zinc oxide, Mn on the Zn site, charge +1, 4 unpaired electrons, no free-carrier scattering, 1e20 defects/cm³, averaged over directions / PBEsol (partly with r²SCAN force constants) + T-matrix and Boltzmann transport (remark: the same calculation in r2SCAN missed its lab check on dopants that give free carriers; the defect's scattering is probably a little low; leaves out scattering by the defect's spin or reorientation; from a small supercell, whose images affect the defect strongly; sensitive to a small gap between the defect's levels) / suppression of the phonon thermal conductivity at 300 K 25 % / defect contribution to the thermal resistivity at 300 K 7.0 m K/kW
zincblende boron phosphide, N interstitial, charge -1, no free-carrier scattering, 1e20 defects/cm³ / r²SCAN + T-matrix and Boltzmann transport (remark: this method missed its lab check on dopants that give free carriers; may not be converged in the phonon mesh; rough, as an atom is too loosely held to be harmonic) / suppression of the phonon thermal conductivity at 300 K 46 % / defect contribution to the thermal resistivity at 300 K 1.8 m K/kW
cubic diamond (carbon), substitutional Be impurity, charge +1, 3 unpaired electrons, no free-carrier scattering, 1e20 defects/cm³ / HSE06 (partly with r²SCAN force constants) + T-matrix and Boltzmann transport (remark: the same calculation in r2SCAN missed its lab check on dopants that give free carriers; leaves out scattering by the defect's spin or reorientation; from a small supercell, whose images affect the defect strongly) / suppression of the phonon thermal conductivity at 300 K 63 % / defect contribution to the thermal resistivity at 300 K 0.64 m K/kW
indium gallium zinc oxide in #160, Be on the Ga site, ordered model, charge +1, no free-carrier scattering, 1e20 defects/cm³, averaged over directions / HSE06 (partly with r²SCAN force constants) + T-matrix and Boltzmann transport (remark: the same calculation in r2SCAN missed its lab check on dopants that give free carriers; the defect's scattering is probably a little low; the real, disordered material conducts heat much less well; probably a little high, from the phonon mesh) / suppression of the phonon thermal conductivity at 300 K 25 % / defect contribution to the thermal resistivity at 300 K 14 m K/kW